{"formula": "AgAsF₇", "sg": "Pnma, orthorhombic", "case": "(010)-oriented surface, 2 F termination above AgAsF₃", "xc": "DFT-r2SCAN", "surface energy [J/m²]": 0.1}
{"formula": "CsCl-type RhMg", "sg": "Pm3̄m, cubic", "case": "(100)-oriented surface, Mg termination above Rh and, on the other side, Rh termination above Mg", "xc": "DFT-r2SCAN", "average surface energy [J/m²]": 1.91, "isotropic part of the mean tensile surface stress [N/m]": 1.0}
{"formula": "GaCo₃Ge₂", "sg": "P6/mmm, hexagonal", "case": "(101̄0)-oriented surface, half a layer of CoGa termination above Ge", "xc": "DFT-r2SCAN", "work function [eV]": 4.5}
{"formula": "GaSb", "case": "interstitial Mg diffusion, doubly positive", "xc": "DFT-HSE06", "ΔEm for three-dimensional migration [eV]": 0.67}
{"formula": "CuAg₂AsSe₄", "sg": "I4̄, tetragonal", "case": "Ag vacancy, site 2a at 0 0 0, in the growth that favours it most", "xc": "r2SCAN+rVV10 with HSE06 band edges", "defect formation energy ΔHD,q (q = 0, EF = EV) [eV]": 0.21, "defect formation energy ΔHD,q (q = -1, EF = EV) [eV]": 0.30}
{"formula": "ZnGaInO₄", "sg": "P2/m, monoclinic", "case": "complex of the In vacancy and Zn-site Li, an ordered alloy", "xc": "PBE0", "remark": "the host may rearrange around Li_Zn–v_In(-1); Li_Zn–v_In can rearrange into a lower defect; the host may rearrange around v_In(0)", "pairing energy for (Li_Zn-V_In)′ formed from Li_Zn′ + V_In× (energy released on pairing) [eV]": 0.53}
{"formula": "ScYSe₃", "sg": "C2/m, monoclinic", "case": "Y interstitial, in the growth that favours it most", "xc": "r2SCAN+rVV10 with HSE06 band edges", "remark": "further charges may be stable", "defect formation energy ΔHD,q (q = +3, EF = EV) [eV]": -3.48, "defect formation energy ΔHD,q (q = +2, EF = EV) [eV]": -2.18}
{"formula": "GaInZn₂Sc₄", "sg": "R3̄m, rhombohedral", "case": "(101̄1)-oriented surface, Sc termination above Zn, Sc and Ga and, on the other side, In termination above Sc", "xc": "DFT-r2SCAN", "average surface energy [J/m²]": 1.49, "isotropic part of the mean tensile surface stress [N/m]": 1.1}
{"formula": "Al₁₆Pd₇Zr₆", "sg": "Fm3̄m, cubic", "case": "(111)-oriented surface, 3 Al termination above Pd₄Al₂", "xc": "DFT-r2SCAN", "work function [eV]": 4.6}
{"formula": "ordered Sr₀.₈Ca₀.₂O", "sg": "I4/m, tetragonal", "case": "antisite Ca on the Sr sublattice, in the growth that favours it most", "xc": "r2SCAN with HSE06 band edges", "defect formation energy ΔHD,q (q = 0, EF = EV) [eV]": 0.15}
{"formula": "InLaBa₂Se₄", "sg": "P2/m, monoclinic", "case": "(001)-oriented surface, half a layer of BaIn termination above 2 Se, from the bulk band edges", "xc": "DFT-HSE06", "ionization potential [eV]": 2.7}
{"formula": "TeO₁.₅S₀.₅", "sg": "P4₁2₁2, tetragonal", "case": "randomly substituted solid solution", "xc": "DFT-r2SCAN", "remark": "The cell didn't keep the structure that is given, since its atoms moved up to 1.8 Å from their sites, so its values are those of a distorted form", "formation energy from the elements [eV/atom]": -0.7}
{"formula": "SnHgAg₂Te₃S", "sg": "Cm, monoclinic", "case": "Hg-site La, in the growth that favours it most", "xc": "r2SCAN+rVV10 with HSE06 band edges", "defect formation energy ΔHD,q (q = +1, EF = EV) [eV]": 1.71, "defect formation energy ΔHD,q (q = 0, EF = EV) [eV]": 2.25, "defect formation energy ΔHD,q (q = -1, EF = EV) [eV]": 3.38}
{"formula": "SrZrP₂O₈", "sg": "P1̄, triclinic", "case": "O-site Cl, site 2i at 0.31 0.9 0.58, in the growth that favours it most", "xc": "r2SCAN with HSE06 band edges", "formation energy with the Fermi level at midgap [eV]": 1.74}
{"formula": "ZnO", "case": "complex of Zn-site Si and O-site N", "xc": "DFT-r2SCAN", "minimum computed energy of the pair at 3.23 Å relative to the pair at its shortest separation (total charge +1) [eV]": 0.76, "minimum computed energy of the pair at 3.79 Å relative to the pair at its shortest separation (total charge +1) [eV]": 0.76, "minimum computed energy of the pair at 4.57 Å relative to the pair at its shortest separation (total charge +1) [eV]": 0.82}
{"formula": "AlMg₄Sc₃", "sg": "Immm, orthorhombic", "case": "(011)-oriented surface, Mg termination above Sc and Mg and, on the other side, Mg termination above Sc and Al", "xc": "DFT-r2SCAN", "average surface energy [J/m²]": 1.07, "isotropic part of the mean tensile surface stress [N/m]": 1.1}
{"formula": "coesite (SiO₂)", "sg": "C2/c, monoclinic", "case": "O-site N, site 8f at 0.21 0.46 0.98", "xc": "r2SCAN with HSE06 band edges", "(+/0) defect level above the top of the valence band [eV]": 1.35, "(+/0) defect level below the bottom of the conduction band [eV]": 6.36, "(0/-) defect level above the top of the valence band [eV]": 3.58, "(0/-) defect level below the bottom of the conduction band [eV]": 4.12}
{"formula": "Li2CuW2O8", "sg": "P-1", "case": "(2-10) surface, ending in O (out of CuO4) over LiO2, W, CuO3 (out of CuO4) and W, from the bulk band edges", "xc": "DFT-HSE06", "conduction band minimum below the vacuum level [eV]": 5.3}
{"formula": "4H-SiC", "case": "complex of the Si vacancy and antisite C on the Si sublattice", "xc": "DFT-HSE06", "remark": "C_Si–v_Si can rearrange into a lower defect; v_Si(-4) may not be converged; v_Si can rearrange into a lower defect", "pairing energy for Fermi energy at the conduction band edge (energy released on pairing) [eV]": 0.22}
{"formula": "Mn₂Ca₃Si₃O₁₂", "sg": "I4₁/a, tetragonal", "case": "(110)-oriented surface, half a layer of O termination above 3 O and, on the other side, half a layer of O termination above Mn₄O₄", "xc": "r2SCAN+U", "average surface energy [J/m²]": 1.46, "height of occupied surface states above the valence-band maximum (VBM) [eV]": 0.15, "empty surface state depth below EC [eV]": 0.35, "isotropic part of the mean tensile surface stress [N/m]": -0.8}
{"formula": "chalcopyrite In₀.₅Al₀.₅As", "case": "Al-site Si", "xc": "r2SCAN+rVV10 with HSE06 band edges", "(+/0) defect level above the top of the valence band [eV]": 1.63, "(+/0) defect level below the bottom of the conduction band [eV]": 0.01}
{"formula": "GaY₃S₆", "sg": "Cmc2₁, orthorhombic", "case": "(010)-oriented surface, 2 S termination above S, from the bulk band edges", "xc": "DFT-HSE06", "ionization potential [eV]": 7.6}
{"formula": "Mo₃Y₂O₁₂", "sg": "P4̄2₁m, tetragonal", "case": "O-site N, site 4e at 0.37 0.87 0.69", "xc": "r2SCAN with HSE06 band edges", "number of unpaired electrons in the +1 charge state": 2, "number of unpaired electrons in the 0 charge state": 1, "number of unpaired electrons in the -1 charge state": 0.00}
{"formula": "PdNiF₆", "sg": "R3̄, rhombohedral", "case": "(0001)-oriented surface, half a layer of Ni termination above 3 F, from the bulk band edges", "xc": "r2SCAN+U", "ionization potential [eV]": 10.5}